Computed values

crystal & space group & case & theory & shear modulus μ [GPa] & Young's modulus E [GPa] \\
\hline
GdAl$_2$Si$_2$ & #164 & - & DFT (r2SCAN) & 44 & 113 \\
SrInSi & P63/mmc & - & DFT (r2SCAN) & 33 & 79 \\
NiZrS$_2$ & #62 & - & DFT (r2SCAN) & 57 & 144 \\
Ta4FeP & P4/mcc & no spin & DFT (r2SCAN) & 112 & 289 \\